Simulation summary

With r2SCAN, we obtain for MgTiTa (#129) a wavelength of the dip in reflectivity of 490 nm and a reflectivity at the bottom of the spectral dip of 50 %.
Calculations on La<sub>3</sub>RhIrPdSn<sub>3</sub> (#174) with r2SCAN yield a wavelength of the dip in reflectivity of 700 nm and a reflectivity at the bottom of the spectral dip of 49 %.
With r2SCAN, we obtain for BaPdAlSi2 (I-4m2) a wavelength of the dip in reflectivity of 670 nm and a reflectivity at the bottom of the spectral dip of 45 %.
With r2SCAN, we obtain for ZrNiRuIn (#216) a wavelength of the dip in reflectivity of 400 nm and a reflectivity at the bottom of the spectral dip of 43 %.
Calculations on Li<sub>5</sub>Zn<sub>2</sub>Al<sub>2</sub> (#164) with r2SCAN yield a wavelength of the dip in reflectivity of 540 nm and a reflectivity at the bottom of the spectral dip of 33 %.
Calculations on ScMg<sub>3</sub>Cu<sub>8</sub> (#160) with r2SCAN yield a wavelength of the dip in reflectivity of 460 nm and a reflectivity at the bottom of the spectral dip of 57 %.
With r2SCAN, we obtain for CaV<sub>2</sub>Al<sub>20</sub> (#227) a wavelength of the dip in reflectivity of 610 nm and a reflectivity at the bottom of the spectral dip of 66 %.
With r2SCAN, we obtain for Th2Zn17-type Dy<sub>2</sub>Zn<sub>17</sub> a wavelength of the dip in reflectivity of 600 nm and a reflectivity at the bottom of the spectral dip of 58 %.
With r2SCAN, we obtain for SrPdGe (#198) a wavelength of the dip in reflectivity of 440 nm and a reflectivity at the bottom of the spectral dip of 50 %.
With r2SCAN, we obtain for Sc<sub>6</sub>PdCu<sub>5</sub> (#65) a wavelength of the dip in reflectivity of 470 nm and a reflectivity at the bottom of the spectral dip of 25 %.
With r2SCAN, we obtain for Y<sub>2</sub>CoAu (#123) a wavelength of the dip in reflectivity of 420 nm and a reflectivity at the bottom of the spectral dip of 38 %.
With r2SCAN, we obtain for CaCo2Ga (P63/mmc) a wavelength of the dip in reflectivity of 490 nm and a reflectivity at the bottom of the spectral dip of 46 %.
Calculations on Ba<sub>3</sub>Rh<sub>4</sub>In<sub>4</sub> (#217) with r2SCAN yield a wavelength of the dip in reflectivity of 400 nm and a reflectivity at the bottom of the spectral dip of 39 %.
With r2SCAN, we obtain for SrPt<sub>2</sub>SnSb (#129) a wavelength of the dip in reflectivity of 610 nm and a reflectivity at the bottom of the spectral dip of 53 %.
With r2SCAN, we obtain for TiPd<sub>9</sub>Zn<sub>2</sub> (#123) a wavelength of the dip in reflectivity of 460 nm and a reflectivity at the bottom of the spectral dip of 58 %.
Calculations on Sr<sub>2</sub>YPt<sub>4</sub>Sn<sub>3</sub> (#115) with r2SCAN yield a wavelength of the dip in reflectivity of 660 nm and a reflectivity at the bottom of the spectral dip of 47 %.
Calculations on Ca<sub>4</sub>CuAuN<sub>2</sub> (#38) with r2SCAN yield a wavelength of the dip in reflectivity of 540 nm and a reflectivity at the bottom of the spectral dip of 40 %.
With r2SCAN, we obtain for Ba<sub>2</sub>CuZn (#38) a wavelength of the dip in reflectivity of 420 nm and a reflectivity at the bottom of the spectral dip of 40 %.
With r²SCAN+rVV10, we obtain for HgTl2S (R3m) a wavelength of the dip in reflectivity of 410 nm and a reflectivity at the bottom of the spectral dip of 45 %.
With r2SCAN, we obtain for La<sub>2</sub>Pt<sub>6</sub>SnB (#166) a wavelength of the dip in reflectivity of 720 nm and a reflectivity at the bottom of the spectral dip of 53 %.
With r2SCAN, we obtain for Hf<sub>3</sub>TiC<sub>2</sub>As<sub>2</sub> (#156) a wavelength of the dip in reflectivity of 440 nm and a reflectivity at the bottom of the spectral dip of 40 %.
With r²SCAN+rVV10, we obtain for Y<sub>6</sub>Si<sub>2</sub>Te<sub>3</sub>Se (#12) a wavelength of the dip in reflectivity of 420 nm and a reflectivity at the bottom of the spectral dip of 30 %.
With r²SCAN+U, we obtain for BaW<sub>4</sub>O<sub>12</sub> (#229) a wavelength of the dip in reflectivity of 580 nm and a reflectivity at the bottom of the spectral dip of 0.0 %.
With r2SCAN, we obtain for BaAu<sub>3</sub>Ga<sub>4</sub> (#123) a wavelength of the dip in reflectivity of 740 nm and a reflectivity at the bottom of the spectral dip of 67 %.